Calculated properties

amorphous Si3N4 surface with 4.3 NH2 nm⁻² and 4.3 NH nm⁻², MoCl5 adsorbed, 1.16 nm² cell | transition-state theory on rev-vdW-DF2//r2SCAN+rVV10 (remark: not checked against measurements; includes a surface proton's move; one patch of a glass that a learned potential made; the slab has a lower form) | activation energy of non-dissociative desorption at 250 °C (Arrhenius): 2.15 eV | common logarithm of k_des in s⁻¹ for the molecularly adsorbed species leaving intact at 150 °C: -7.1 | common logarithm of k_des in s⁻¹ for the molecularly adsorbed species leaving intact at 250 °C: -2.2 | common logarithm of k_des in s⁻¹ for the molecularly adsorbed species leaving intact at 350 °C: 1.1 | common logarithm of k_des in s⁻¹ for the molecularly adsorbed species leaving intact at 450 °C: 3.5
non-crystalline SiO2 with 4.1 surface OH groups per square nanometer, (cyclopentadienyl)tris(dimethylamido)hafnium adsorbed on a full inhibitor layer of butanoic acid (bound by nPrCOOH + OH* → C4H7O2* + H2O; 3.4 per nm²), 1.45 nm² cell | transition-state theory on rev-vdW-DF2//r2SCAN+rVV10 (remark: not checked against measurements; one patch of a glass that a learned potential made; the slab has a lower form; with estimated vibrations) | activation energy of non-dissociative desorption at 250 °C (Arrhenius): 0.67 eV | common logarithm of k_des in s⁻¹ for the molecularly adsorbed species leaving intact at 150 °C: 11.1 | common logarithm of k_des in s⁻¹ for the molecularly adsorbed species leaving intact at 250 °C: 12.6
bare Mo(110), MoOCl4 adsorbed on a full inhibitor layer of butylphosphonic acid (bound by BuPO3H2 → PC4H10O3* + ½ H2; 5.9 per nm²), less one molecule per cell,, 1.54 nm² cell | transition-state theory on r2SCAN+rVV10 (remark: not checked against measurements; each molecule is taken to wait as the bound ion; the adsorbed precursor is ionized, so this holds only at about one per cell; the reference layer relaxed to a lower form; with estimated vibrations) | activation energy of non-dissociative desorption at 400 °C (Arrhenius): 2.51 eV | log10(A_des / s⁻¹) for molecular desorption at 400 °C: 16.6 | common logarithm of k_des in s⁻¹ for the molecularly adsorbed species leaving intact at 250 °C: -7.6 | common logarithm of k_des in s⁻¹ for the molecularly adsorbed species leaving intact at 400 °C: -2.2 | common logarithm of k_des in s⁻¹ for the molecularly adsorbed species leaving intact at 550 °C: 1.2
hydroxylated monoclinic ZrO2(-111) with 4.5 bridging OH nm⁻², tetrakis(dimethylamido)hafnium adsorbed on a full inhibitor layer of butylphosphonic acid (bound by BuPO3H2 + OH* → PC4H10O3* + H2O; 4.5 per nm²), less one molecule per cell,, 1.33 nm² cell | transition-state theory on HSE06-D3(BJ)//r2SCAN+rVV10 (remark: not checked against measurements; the reference layer relaxed to a lower form; with estimated vibrations) | activation energy of non-dissociative desorption at 250 °C (Arrhenius): 0.79 eV | common logarithm of k_des in s⁻¹ for the molecularly adsorbed species leaving intact at 150 °C: 9.7 | common logarithm of k_des in s⁻¹ for the molecularly adsorbed species leaving intact at 250 °C: 11.5 | common logarithm of k_des in s⁻¹ for the molecularly adsorbed species leaving intact at 350 °C: 12.7
clean TiN(100), WCl5 adsorbed, 1.16 nm² cell | transition-state theory on optB88-vdW//r2SCAN+rVV10 (remark: not checked against measurements) | activation energy of non-dissociative desorption at 250 °C (Arrhenius): 5.22 eV | common logarithm of k_des in s⁻¹ for the molecularly adsorbed species leaving intact at 150 °C: -42.7 | common logarithm of k_des in s⁻¹ for the molecularly adsorbed species leaving intact at 250 °C: -30.8 | common logarithm of k_des in s⁻¹ for the molecularly adsorbed species leaving intact at 350 °C: -22.8 | common logarithm of k_des in s⁻¹ for the molecularly adsorbed species leaving intact at 450 °C: -17.0
non-crystalline HfO2 with 6.7 surface OH groups per square nanometer, (cyclopentadienyl)tris(dimethylamido)hafnium adsorbed on a full inhibitor layer of 1,3-dimethylimidazol-2-ylidene (bound by IMe + H* → C5H9N2*; 0.8 per nm²), 1.19 nm² cell | transition-state theory on HSE06-D3(BJ)//r2SCAN+rVV10 (remark: not checked against measurements; it binds more strongly between the inhibitors; one patch of a glass that a learned potential made; with estimated vibrations) | activation energy of non-dissociative desorption at 250 °C (Arrhenius): 1.34 eV | common logarithm of k_des in s⁻¹ for the molecularly adsorbed species leaving intact at 150 °C: 8.1 | common logarithm of k_des in s⁻¹ for the molecularly adsorbed species leaving intact at 250 °C: 11.2
pristine Ru(0001), MoCl5 adsorbed on a full inhibitor layer of (dimethylamino)trimethylsilane (bound by SiMe3(NMe2) → SiC5H14N* + ½ H2; 1.9 per nm²), 1.57 nm² cell | transition-state theory on r2SCAN+rVV10 (remark: not checked against measurements; the inhibitors move aside, over an unknown barrier; with estimated vibrations) | activation energy of non-dissociative desorption at 400 °C (Arrhenius): 5.07 eV | log10(A_des / s⁻¹) for molecular desorption at 400 °C: 18.6 | common logarithm of k_des in s⁻¹ for the molecularly adsorbed species leaving intact at 250 °C: -30.3 | common logarithm of k_des in s⁻¹ for the molecularly adsorbed species leaving intact at 400 °C: -19.4 | common logarithm of k_des in s⁻¹ for the molecularly adsorbed species leaving intact at 550 °C: -12.5
amorphous TiO2 with 4.1 OH per nm², ethanol adsorbed, 1.46 nm² cell | transition-state theory on HSE06-D3(BJ)//r2SCAN+rVV10 (remark: not checked against measurements; one patch of a glass that a learned potential made) | activation energy of non-dissociative desorption at 250 °C (Arrhenius): 1.07 eV | common logarithm of k_des in s⁻¹ for the molecularly adsorbed species leaving intact at 150 °C: 4.9 | common logarithm of k_des in s⁻¹ for the molecularly adsorbed species leaving intact at 250 °C: 7.4 | common logarithm of k_des in s⁻¹ for the molecularly adsorbed species leaving intact at 350 °C: 9.0 | common logarithm of k_des in s⁻¹ for the molecularly adsorbed species leaving intact at 450 °C: 10.2